Calculated properties

Within r²SCAN+rVV10, orthorhombic ZrGeTe4 (Cmc21) is found to have an electron band mass of 0.36 mₑ.
Within DFT (PBEsol), hexagonal silica (P6222) is found to have an electron band mass of 0.52 mₑ. Experiment gives SiO2 (amorphous) an electron mass of 0.5 m_e (film, tunnelling effective mass, thermally grown thin oxide, Fowler-Nordheim tunnelling).